Computed values

clean (10-10) facet of GaN, ordered monolayer of the thiol C12H23F3S (R-SH → RS* + H*, R = 12,12,12-trifluorododecyl, H* on a surface anion), surface density 4.06 molecules per nm², 2 in each cell | rev-vdW-DF2 (remark: this kind of calculation missed its lab check; such tilts were far too large) | average chain tilt angle with respect to the surface normal 45.5 degrees
the reaction Rh(C2H4)2(Cp)* → Rh(C2H4)2* + (Cp)* on Rh(211) precovered with 7.9 O per nm², 1.78 nm² cell | harmonic transition-state theory on optB88-vdW//rev-vdW-DF2 (remark: the same calculation in rev-vdW-DF2 missed its lab check on clean surfaces' barriers; the layer rearranges into a higher form than its reference, and a lower one may exist; only an estimate, as no saddle converged; may be too fast, as any rise to the separated fragments isn't counted) | log10 γ (reaction probability per gas-phase collision with the surface, no blocking by the layer, 300 °C) 0.0
bare ruthenium (0001) substrate, band of the rock of CH3 bonded to Ru and Si (mixed with the rock of CH3 bonded to Si; the highest in wavenumber of 3 such; one mode per cell) at the reacting site after the step SiHMe3 → SiMe3* + H*, cell covering 1.0 square nanometres | r2SCAN+rVV10 (remark: the product may have lower forms) | fraction of the band's vibrational character from the assigned motion 42 %
zinc-blende gallium monoarsenide (F-43m), As–vacancy complex (AsGa–VGa), charge -2, spin 1/2, about Cs symmetry, nucleus: Ga with 4 As at 2.44 to 2.49 Å, 10.07 Å from the atom with the most spin | r2SCAN on HSE06 geometries (remark: rough, as it's sensitive to the k-mesh; the isotropic part lacks core polarization; in a test radical the isotropic part was over 25% off the all-electron value) | gallium-69 contact hyperfine constant 44.0 MHz | anisotropic part (A∥ − a_iso)/2 of the ⁶⁹Ga hyperfine interaction 2.15 MHz
amorphous oxide with a metal composition of In:Ga:Zn = 2:1:3, Ga atom (neighbours O at 1.84, 1.87 and 1.88 Å; H at 1.55 Å; nearest metal Zn at 3.04 Å; 1.55 Å from the defect) at interstitial H (charge -1; as H on metal; nearest metals Ga at 1.6 Å, Zn at 1.9 Å, Zn at 3.1 Å, In at 3.2 Å and In at 3.3 Å) | r2SCAN (remark: such values missed their lab check; a learned potential made the glass; usually not the lowest form at this charge; includes a lasting rearrangement of the glass) | ⁷¹Ga quadrupolar coupling constant C_Q -16.5 MHz | asymmetry parameter of the nuclear quadrupole interaction 0.13
amorphous In-Ga-O with In:Ga = 2:1, In atom (bonded to 6 O; 3.76 Å from the defect) at an O vacancy with one H 2.6 Å away (charge -1; as H on metal; the missing O was bonded to 3 In and 1 Ga; the metals nearest to the vacant site are In at 1.7 Å, Ga at 2.2 Å, In at 2.2 Å, Ga at 2.5 Å and Ga at 3.5 Å) | r2SCAN (remark: not checked against measurements; a learned potential made the glass; metals trap two of the electrons, and in HSE06 such forms are almost never as stable as charge +1; without the cell's charged background, about 0.2 eV higher per unit of positive charge; with the core hole its sign may differ) | ΔEB(In 1s, initial state) with respect to the pristine-film In average -0.37 eV | initial-state chemical shift of the In 1s XPS binding energy from the same atom's defect-free value -0.31 eV
amorphous SnO2, reaction Sn-O + HCl → Sn-Cl + H-O of one molecule with one Sn-O bond, at one 2.05 Å bond picked for a low transition state, with the attacked Sn bonded to 5 O, and the leaving O to 3 Sn at angles of 106° and 126° to the bond | r2SCAN on r2SCAN+rVV10 geometries (remark: the same calculation in r2SCAN+rVV10 missed its lab check on reaction energies; a learned potential made the glass; other bonds change too; the search is unsure in glasses with a metal; the molecule falls apart with no barrier; the attacked bond doesn't fully break) | ΔrE relative to the infinitely separated molecule and glass, negative if exoergic 0.66 eV
wurtzite AlN (P63mc), Mg on Al's site next to a vacancy of N, charge -1, spin 1/2, about Cs symmetry, nucleus: N with 4 Al at 1.88 to 1.90 Å, 1.9 Å from the atom with the most spin | r2SCAN on HSE06 geometries (remark: in a test radical the isotropic part was over 25% off the all-electron value) | ¹⁴N Fermi contact hyperfine constant 27.6 MHz | ¹⁴N dipolar HFCC A_dip (A∥ = A_iso + 2A_dip) 2.43 MHz
the intermediate in the aqueous cleavage of the Si-O bond of Si(CH3)(OH)2-OSiH3 (a cluster model of a low-k organosilicate) by F⁻, no further explicit waters, etchant at 1 mol/L, associative path; at this point: adduct | ωB97M-V/SMD//B3LYP-D4 | Wiberg index of the scissile Si–O bond to the leaving group 0.54 | IAO atomic charge at the Si centre 1.81 e | IAO charge on the leaving O -1.06 e | Si-F WBO (newly formed bond) 0.41
antipolar orthorhombic Pbca Hf0.5Zr0.5O2 with a lutetium cation fraction of 6.25% and a compensating oxygen-vacancy concentration of 1.56% of O sites, coherent with the (001) plane of the polar phase at 0% biaxial strain, in its own most stable orientation, one SQS supercell (Hf15Zr15Lu2O63) | PBEsol (remark: not checked against measurements) | shortest edge length of the pseudo-cubic unit cell 5.045 angstrom | intermediate edge length of the pseudocubic cell 5.070 angstrom | max(apc, bpc, cpc) 5.248 angstrom
6L WSe2 (AbA/CaC/AbA/BcB/CaC/AbA), anion positions in capital letters, lowest atomic plane first | rev-vdW-DF2 (remark: not checked against measurements; sensitive to the choice of valence shells) | interlayer binding energy Eb per interface 22.49 meV Å⁻²
Fe/Mo(110), single adatom at a close-packed step | transition-state theory on PBEsol with r2SCAN+rVV10's prefactor (remark: the same calculation in r2SCAN+rVV10 missed its lab check on barriers) | k_terrace per path for hopping (T = 25 °C) 9900 s⁻¹ | k_terrace per path for hopping (T = 100 °C) 450000 s⁻¹ | k_terrace per path for hopping (T = 250 °C) 3.5e+07 s⁻¹ | k_terrace per path for hopping (T = 400 °C) 3.9e+08 s⁻¹
bare Cu(111) slab, intact adsorbed SiH2(NEt2)2, coverage 0.67 × 10¹⁴ cm⁻² | r2SCAN on r2SCAN+rVV10 geometries | work function of the adsorbate-covered surface 3.77 eV
rocksalt-structured ZnO with 25% of its cation sites taken by Na and 25% by Al, zero external stress, random alloy modelled by one Zn24Na12Al12O48 SQS | r2SCAN+rVV10 | unit-cell volume per cation site 19.14 Å^3
cubic yttrium sesquioxide, N–vacancy complex (NO–VY), charge 0, spin 1, on the Y site with 6 O at a mean 2.28 Å, about C1 symmetry, nucleus: O with 3 Y at 2.13 to 2.24 Å, 3.56 Å from the atom with the most spin | r2SCAN on HSE06 geometries (remark: in a test radical the isotropic part was over 25% off the all-electron value) | isotropic hyperfine parameter a for ¹⁷O -1.06 MHz | ¹⁷O dipolar hyperfine coupling T (A∥ = a_iso + 2T) -0.69 MHz
amorphous Ga-Zn oxide (Ga:Zn = 5:1), Ga atom (bonded to 5 O at 1.86 to 2.17 Å), defect-free, quenched sample 5 | HSE06 on r2SCAN geometries (remark: such values missed their lab check; a learned potential made the glass) | ⁷¹Ga quadrupolar coupling constant C_Q -19.7 MHz